compound  symmetry  system  functional  remark  result
HfO2 (Pca2₁) doped with Ti at 6.25% of the cation sublattice  -  (111) layer strained biaxially by +2%, random alloy modelled by a single Hf30Ti2O64 SQS, no domain walls, long axis as 1 and polarization direction as 3, fluorite taken as the nonpolar reference  r²SCAN  not checked against measurements  effective piezoelectric coefficient d33,f of a clamped film along the film normal -1.88 pm/V
freestanding (-111)-oriented monoclinic Hf0.5Zr0.5O2 (P21/c) thin film with a thickness of 2 cation layers  -  alternating Hf and Zr planes, 4 H2O adsorbed per 44 Å² cell on each surface  one-shot HSE06 on r²SCAN+rVV10 orbitals and geometries  the same calculation in r2SCAN+rVV10 missed its lab check  surface energy γ (mean of both faces, relative to the crystal and free H2O at 0 K) -0.3 J/m2; E_ads per H2O on the clean slab (negative if exothermic) -0.926 eV
bare monoclinic ZrO2(-111)  -  etch step *Zr + *OH + HF(g) → *Zr-F + H2O(g) (HF turning OH into H2O; once the site has reacted with 1 HF), 1.33 nm² cell  HSE06-D3(BJ)//r²SCAN+rVV10  not checked against measurements; no saddle was found; the barrier from the intact adsorbed state is unknown  overall barrier height with desorption, max(Ej − Ei) for state j after state i 0.86 eV
InGaZnO4 in the amorphous phase  -  Ga atom (bonded to 4 O; 3.78 Å from the defect) at interstitial H (charge -1; as a hydroxyl; nearest metals In at 2.4 Å, Zn at 2.5 Å, Ga at 2.6 Å, Zn at 2.9 Å and In at 3.0 Å)  LAK on r²SCAN geometries  such values missed their lab check; a learned potential made the glass; the structure isn't a minimum in HSE06; it may ionize in a larger cell; metals trap two of the electrons, and in HSE06 such forms are almost never as stable as charge +1  ⁷¹Ga NMR quadrupolar coupling parameter C_Q 7.3 MHz
Ru  P63/mmc  cleavage through a sheet of interstitial H in the (0001) plane, 3.95 H per nm² or 1 per 4 primitive cells of the plane, neutral cell, cut between atomic planes 2.13 Å apart  r²SCAN  -  decohesion energy without relaxation at a separation of 2.2 Å beyond the equilibrium interplanar spacing 4.836 J/m2; unrelaxed cleavage energy at full separation 5.243 J/m2
gas-phase oxidative addition CoCp(CO) + HI → CoHCpI(CO)  -  -  ωB97M-V//ωB97X-D3(BJ)  this method missed its lab check on transition metals' reaction enthalpies  ΔHr(T = 298 K) -86.5 kJ/mol; ΔGr at 1 bar and 100 °C -25.0 kJ/mol; ΔGr at 1 bar and 200 °C -8.3 kJ/mol; ΔGr at 1 bar and 300 °C 8.5 kJ/mol; ΔGr at 1 bar and 400 °C 25.1 kJ/mol
diamond cubic silicon  Fd-3m, #227  complex of a substitutional Zn dopant and a substitutional Sn dopant, charge -1, spin 1/2, about C3v symmetry, nucleus: Si with 4 Si at 2.35 to 2.36 Å, 5.89 Å from the atom with the most spin, mean of 3 alike  HSE06  -  local spin population from Voronoi analysis 0.030 electrons; s-projected spin magnetization within the atom's PAW sphere 0.002 electrons; atomic p spin population ρp (PAW sphere) 0.011 electrons; d-projected spin magnetization within the atom's PAW sphere 0.001 electrons
an isolated pair of neutral N and Ge atoms  -  lowest electronic state found, the interaction energy over the bare nuclei's repulsion  scalar-relativistic r²SCAN  not checked against measurements  V(r)/[Z₁Z₂e²/(4πε₀r)] at a separation of 0.125 Å 0.412; V(r)/[Z₁Z₂e²/(4πε₀r)] at a separation of 0.15 Å 0.356; V(r)/[Z₁Z₂e²/(4πε₀r)] at a separation of 0.2 Å 0.270; V(r)/[Z₁Z₂e²/(4πε₀r)] at a separation of 0.25 Å 0.212; V(r)/[Z₁Z₂e²/(4πε₀r)] at a separation of 0.3 Å 0.172; V(r)/[Z₁Z₂e²/(4πε₀r)] at a separation of 0.35 Å 0.139
(001)Si/SiO2 structure (model no. 3)  -  Si dangling bond (backed by three Si, a centre of the Pb family) with added F (charge 0; 0.5 Å into the Si from the interface; nearest its centre are F at 0.8 Å, Si at 0.8 Å and Si at 2.7 Å) in a stack  PBEsol on HSE06 geometries  atoms' shifts narrowly missed their lab check; one small model of the interface  Si 2p ΔBE due to the defect (initial state, single atom, r = 0.8 Å from the defect centre) 0.80 eV; defect-induced Si 2p core-level binding energy shift (initial-state approximation, mean of 3 atoms at 2.7 Å from the defect centre) -0.02 eV; O 1s ΔBE due to the defect (initial state, single atom, r = 3.1 Å from the defect centre) 0.01 eV; O 1s ΔBE due to the defect (initial state, single atom, r = 3.3 Å from the defect centre) -0.03 eV; change in O 1s binding energy on introducing the defect (initial-state model, single atom, lower in value of 2 kinds of site 3.7 Å from the defect centre) -0.04 eV; defect-induced chemical shift of the oxygen 1s binding energy (initial state, one atom, higher-valued of 2 environments at 3.7 Å from the defect centre) 0.02 eV
4H-silicon carbide  -  Mn at an interstitial site, 4H polytype, +1 charge state, defect concentration 1×10²⁰ cm⁻³, free-carrier scattering neglected  r²SCAN + T-matrix and Boltzmann transport  this method missed its lab check on dopants that give free carriers; the defect's scattering is probably a little low  mode-averaged phonon-defect scattering rate at 2 THz with only the interatomic force constants (IFCs) perturbed 0.044 ns⁻¹; mode-averaged phonon-defect scattering rate at 3 THz with only the interatomic force constants (IFCs) perturbed 0.22 ns⁻¹; mode-averaged phonon-defect scattering rate at 4 THz with only the interatomic force constants (IFCs) perturbed 0.72 ns⁻¹; mode-averaged phonon-defect scattering rate at 6 THz with only the interatomic force constants (IFCs) perturbed 4.5 ns⁻¹; mode-averaged phonon-defect scattering rate at 8 THz with only the interatomic force constants (IFCs) perturbed 48 ns⁻¹; mode-averaged phonon-defect scattering rate at 12 THz with only the interatomic force constants (IFCs) perturbed 100 ns⁻¹
gas-phase reaction MoO2Cl2(thf) → MoO2Cl2 + THF  -  thf: tetrahydrofuran  ωB97M-V//PBE0-D3(BJ)  this method missed its lab check  bond dissociation enthalpy (BDE) at 298 K 53.8 kJ/mol; ΔG_rxn at 298 K and 1 bar 5 kJ/mol; ΔG_rxn at 500 K and 1 bar -30 kJ/mol; ΔG_rxn at 700 K and 1 bar -65 kJ/mol
alpha-gallium nitride  -  Co incorporated on the Ga sublattice, each chemical potential set to the energy per atom of the pure element  HSE06  a hybrid suits this metal reservoir poorly; not checked against measurements  E_form (EF at midgap) 1.92 eV; ground-state defect charge for EF − EV = Eg/2 -1 e; E_form at the VBM (q = +1) 1.96 eV; E_form at the VBM (q = 0) 2.06 eV; E_form at the VBM (q = -1) 3.53 eV
gaseous Ga(NH2)  -  name: amidogallium  r²SCAN-D4//ωB97X-D3(BJ)  this method's mean absolute error is over its lab check's limit  vertical ionization energy 9.05 eV
uncharged aqueous species [TiO(C7H3NO4)(H2O)3]  -  pentagonal bipyramidal, singlet, ligand bound by 2 carboxyl O and 1 ring N; ligand, in any protonation state: dipicolinate  ωB97M-V/SMD//B3LYP-D4 with 12 explicit outer waters  -  Σq_IAO(outer H2O) 0.05 e
IrAl (CsCl prototype), Σ3 (112)[1-10] symmetric tilt GB, H interstitial  -  areal solute density 1/0.88 nm⁻²  PBEsol  not checked against measurements  Rice-Wang change in work of separation per solute atom, solute left in its as-cleaved position (negative if embrittling) -1.18 eV
elementary step NHN* + * → NH* + N* on Mo(110)  -  -  rev-vdW-DF2  not checked against measurements  reaction energy with each species adsorbed separately -2.15 eV